With PBEsol, we obtain for cadmium on the zinc site in cubic Zn3N2 (1/24 substitution) a substitution energy E_sub of 1.06 eV.